Computed values

LaSc$_{2}$O$_{4}$ (lanthanum scandium oxide) (Fd$\bar{3}$m, no. 227); HSE06; density of states within about 0.4 eV of the Fermi level: 0.311 states/eV per atom
RuRh$_{5}$Al$_{6}$ intermetallic (Immm, no. 71), Ga atom occupying an Al lattice site (Ga$_\text{Al}$) (next to 6 Rh and 2 Ru), 1 in 12; r2SCAN+SOC; density of states within about 0.4 eV of the Fermi level: 0.167 states/eV per atom
CGeSi$_{2}$ (Pmc2$_{1}$, no. 26), neutral Ge antisite on the Si site (Ge$_\text{Si}$) (site 3 of 4), 32-atom cell; GAM; density of states within about 0.4 eV of the Fermi level: 0.067 states/eV per atom
Rh4CuAl3 (Pmmm), Ni substituting for Cu, 1 in 4; MGGAC; density of states within about 0.4 eV of the Fermi level: 0.413 states/eV per atom
Cu$_{8}$Ni$_{4}$InSn$_{3}$ intermetallic (I4mm, no. 107); PBEsol; density of states within about 0.4 eV of the Fermi level: 0.448 states/eV per atom; highest zone-centre vibration of the computed cell: 237.6 cm⁻¹; energy of mixing from Cu2NiSn and Cu2NiIn in the P4/nmm structure: -0.241 meV/atom
TiMoSi$_{4}$ (titanium molybdenum silicide) (C2/m, no. 12); HSE06; density of states within about 0.4 eV of the Fermi level: 0.345 states/eV per atom
IrCo6Pt (P-6m2), neutral N interstitial, 24-atom cell; HSE06; density of states within about 0.4 eV of the Fermi level: 0.299 states/eV per atom; spin polarisation near the Fermi level: -35.68 %; largest spin moment on one atom: 2.231 μB
HfFeB$_{4}$ (hafnium iron boride) (Cmmm, no. 65), Ga atom occupying a B lattice site (Ga$_\text{B}$) (site 2 of 3), 1 in 16; rev-vdW-DF2; density of states within about 0.4 eV of the Fermi level: 0.367 states/eV per atom
ThCr2Si2-type As$_{2}$BaRu$_{2}$ (I4/mmm, no. 139), neutral Ru vacancy (V$_\text{Ru}$), 25-atom cell; PBEsol; density of states within about 0.4 eV of the Fermi level: 0.480 states/eV per atom
MoRe2S4Te4W (Cm); vdW-DF-cx; density of states within about 0.4 eV of the Fermi level: 0.224 states/eV per atom
tetragonal yttrium dicarbide, La atom occupying an Y lattice site (La$_\text{Y}$), 1 in 8; r2SCAN; density of states within about 0.4 eV of the Fermi level: 0.261 states/eV per atom
Al5GaN2As4 (Cm); vdW-DF; density of states within about 0.4 eV of the Fermi level: 0.107 states/eV per atom
palladium; HSEsol; density of states within about 0.4 eV of the Fermi level: 1.364 states/eV per atom
Hf$_{5}$Co$_{2}$Sb (hafnium cobalt antimonide) (Fmmm, no. 69), Mo atom occupying a Hf lattice site (Mo$_\text{Hf}$) (3-fold site), 1 in 20; r2SCAN; density of states within about 0.4 eV of the Fermi level: 0.879 states/eV per atom
As$_{2}$Ga$_{6}$N$_{3}$Sb (Cm, no. 8); optPBE-vdW; density of states within about 0.4 eV of the Fermi level: 0.113 states/eV per atom
MgScCo4B4 (P4/mmm); r2SCAN; density of states within about 0.4 eV of the Fermi level: 0.387 states/eV per atom